Compound  Space group  Method  Remark  Result  experiment
SrNi2(PO4)2·2H2O  C2/m, No. 12  DFT-HSE06  -  optical dielectric constant 2.93; n 1.71; optical anisotropy Δn 0.045; reflectance in the transparent region below the gap 0.069; electronic polarizability αe 16.9 Å³ per formula unit  -
CdCu2O4  I41/a, No. 88  DFT-r2SCAN  -  optical dielectric constant 9.68; lattice contribution to the permittivity ε_latt 3.87; n 3.11; optical anisotropy Δn 0.761; reflectance in the transparent region below the gap 0.264; electronic polarizability αe 13.2 Å³ per formula unit  -
potassium tetraselenoantimonate  R3c, No. 161  DFT-HSE06  -  optical dielectric constant 4.27; n 2.07; optical anisotropy Δn 0.019; reflectance in the transparent region below the gap 0.121; electronic polarizability αe 31.3 Å³ per formula unit  -
AgBaSb  P63/mmc, No. 194  DFT-HSE06  -  optical dielectric constant 11.5; n 3.39; optical anisotropy Δn 0.658; reflectance in the transparent region below the gap 0.296; electronic polarizability αe 17.3 Å³ per formula unit  -
caesium triborate  P212121, No. 19  DFT-HSE06  -  optical dielectric constant 2.39; n 1.55; optical anisotropy Δn 0.044; reflectance in the transparent region below the gap 0.046; electronic polarizability αe 9.31 Å³ per formula unit  size of the birefringence 0.059 (single crystal, approximate)
Dy3SbO3  C2/m, No. 12  DFT-r2SCAN  -  optical dielectric constant 8.05; lattice contribution to the permittivity ε_latt 16.5; n 2.84; optical anisotropy Δn 0.771; reflectance in the transparent region below the gap 0.229; electronic polarizability αe 21.6 Å³ per formula unit  -
Pb3Zn3V2TeO14  P321  DFT-r2SCAN  -  optical dielectric constant 4.18; n 2.04; optical anisotropy Δn 0.012; reflectance in the transparent region below the gap 0.118; electronic polarizability αe 41.2 Å³ per formula unit; frequency of the highest polar LO mode 900 cm-1  Pb3Zn3V2TeO14 (cheremnykhite): refractive index 1.997 (at 589 nm, greatest principal value)
V2Ca2BaO8  R-3, No. 148  DFT-HSE06  -  optical dielectric constant 3.54; n 1.88; optical anisotropy Δn 0.013; reflectance in the transparent region below the gap 0.093; electronic polarizability αe 19.4 Å³ per formula unit  -
LiInSi2O6  C2/c  DFT-r2SCAN  -  optical dielectric constant 2.91; lattice contribution to the permittivity ε_latt 4.33; n 1.71; optical anisotropy Δn 0.021; reflectance in the transparent region below the gap 0.068; electronic polarizability αe 10.5 Å³ per formula unit  -
hexagonal lanthanum trichloride  -  r2SCAN and r2SCAN+rVV10  -  optical dielectric constant 3.60; lattice contribution to the permittivity ε_latt 5.15; n 1.90; optical anisotropy Δn 0.077; reflectance in the transparent region below the gap 0.096; electronic polarizability αe 11.7 Å³ per formula unit  electronic permittivity 3.71 (hexagonal, single crystal, along c, IR reststrahlen reflection fit), refractive index 1.9 (at 335 nm, at emission peak wavelength)
lanarkite-type Pb2O5Se  -  DFT-r2SCAN  -  optical dielectric constant 4.09; lattice contribution to the permittivity ε_latt 21.6; n 2.02; optical anisotropy Δn 0.101; reflectance in the transparent region below the gap 0.114; electronic polarizability αe 16.1 Å³ per formula unit  -
GeV2O6  P-1, No. 2  DFT-HSE06  -  optical dielectric constant 5.14; n 2.27; optical anisotropy Δn 0.562; reflectance in the transparent region below the gap 0.150; electronic polarizability αe 12.9 Å³ per formula unit  -
CsMoO2F3  Imma  DFT-r2SCAN  has imaginary modes  optical dielectric constant 2.49; n 1.58; optical anisotropy Δn 0.101; reflectance in the transparent region below the gap 0.050; electronic polarizability αe 10.2 Å³ per formula unit; frequency of the highest polar LO mode 1017 cm-1  -
SnGaAgS4  I-4, No. 82  r2SCAN and r2SCAN+rVV10  -  optical dielectric constant 6.12; lattice contribution to the permittivity ε_latt 2.97; n 2.47; optical anisotropy Δn 0.016; reflectance in the transparent region below the gap 0.180; electronic polarizability αe 24.9 Å³ per formula unit  -
InAuMg2S4  I-42m, No. 121  DFT-r2SCAN  has imaginary modes  optical dielectric constant 5.57; n 2.36; optical anisotropy Δn 0.106; reflectance in the transparent region below the gap 0.164; electronic polarizability αe 26.9 Å³ per formula unit; frequency of the highest polar LO mode 389 cm-1  -
K3P  P63/mmc  r2SCAN and r2SCAN+rVV10  -  optical dielectric constant 5.80; lattice contribution to the permittivity ε_latt 6.04; n 2.41; optical anisotropy Δn 0.176; reflectance in the transparent region below the gap 0.171; electronic polarizability αe 20.1 Å³ per formula unit  -
NiCr3P4O16  Pm, No. 6  DFT-HSE06  -  optical dielectric constant 4.02; n 2.00; optical anisotropy Δn 0.242; reflectance in the transparent region below the gap 0.112; electronic polarizability αe 30.9 Å³ per formula unit  -
TiFeSbO6  P42nm, No. 102  DFT-HSE06  -  optical dielectric constant 5.05; n 2.25; optical anisotropy Δn 0.149; reflectance in the transparent region below the gap 0.148; electronic polarizability αe 13.4 Å³ per formula unit  -
Hg2As3Br  C2/c, No. 15  DFT-HSE06  -  optical dielectric constant 10.8; n 3.29; optical anisotropy Δn 0.316; reflectance in the transparent region below the gap 0.285; electronic polarizability αe 27.9 Å³ per formula unit  -
Ba2InTaO6  Fm-3m  DFT-r2SCAN  -  optical dielectric constant 4.34; lattice contribution to the permittivity ε_latt 21.7; n 2.08; optical anisotropy Δn 0.000; reflectance in the transparent region below the gap 0.124; electronic polarizability αe 18.0 Å³ per formula unit  -
LaSiTe3  P21/c, No. 14  DFT-HSE06  -  optical dielectric constant 8.91; n 2.99; optical anisotropy Δn 0.044; reflectance in the transparent region below the gap 0.248; electronic polarizability αe 27.8 Å³ per formula unit  -
Cr2Ag2SbS6  C2/m, No. 12  DFT-HSE06  -  optical dielectric constant 7.26; n 2.69; optical anisotropy Δn 0.438; reflectance in the transparent region below the gap 0.210; electronic polarizability αe 40.3 Å³ per formula unit  -
rhodonite (manganese(II) metasilicate)  P-1, No. 2  r2SCAN+U and HSE06  -  optical dielectric constant 2.99; lattice contribution to the permittivity ε_latt 6.02; n 1.73; optical anisotropy Δn 0.014; reflectance in the transparent region below the gap 0.072; electronic polarizability αe 5.55 Å³ per formula unit  refractive index 1.7 (rhodonite, at 589 nm), size of the birefringence 0.013 (rhodonite, single crystal, at 589 nm)
Hf7TiO16  P1  DFT-HSE06  -  optical dielectric constant 4.60; n 2.15; optical anisotropy Δn 0.055; reflectance in the transparent region below the gap 0.133; electronic polarizability αe 34.4 Å³ per formula unit  -